SnPbBa₂Se₃S in Pm (+1% uniaxial strain along [001]) was studied in DD-r2SCANH, where its computed smallest direct gap equals 2.129 eV.

Hf₂ZrSSe₅ in P3m1 (at 0.5 GPa) was studied in HSE06, where its computed smallest direct gap equals 1.730 eV.